First-principles data

* tetragonal Ta3Si (tantalum silicide) in I-4, no. 82: r²SCAN+SOC density of states within about 0.4 eV of the Fermi energy 0.596 states/eV per atom
* tetragonal Rh-Co compound Rh5Co in P4/mmm, no. 123, [001] axis strained uniaxially by -3%: r²SCAN density of states within about 0.4 eV of the Fermi energy 1.223 states/eV per atom, max. atomic spin moment m_s 2.075 μB
* LaAu3As2 in C2/m: PBEsol density of states within about 0.4 eV of the Fermi energy 0.216 states/eV per atom
* Ti3TaC3 in Cmcm: AM05 density of states within about 0.4 eV of the Fermi energy 0.369 states/eV per atom
* tetragonal La-Cd-Sn compound La5Cd2Sn in I4/mcm, no. 140, -3.6% equibiaxial strain in (001), other strain components zero: HSE12s density of states within about 0.4 eV of the Fermi energy 1.055 states/eV per atom, total energy per atom referenced to zero strain 26.62 meV/atom, average in-plane stress (σ_xx + σ_yy)/2 (tensile > 0) -3.837 GPa
* SrPdSn2 in Pnma, on the lattice of BaPdSn2: r²SCAN (remark: doubtful) density of states within about 0.4 eV of the Fermi energy 0.384 states/eV per atom
* rhombohedral Pd-In compound Pd4In3 in R-3, no. 148: HSE06 density of states within about 0.4 eV of the Fermi energy 0.290 states/eV per atom
* trigonal Ta-Co-Ru-Al compound Ta3Co7RuAl in P3m1, no. 156: HSE06 density of states within about 0.4 eV of the Fermi energy 0.426 states/eV per atom, spin polarization near E_F -7.70 %, max. atomic spin moment m_s 2.159 μB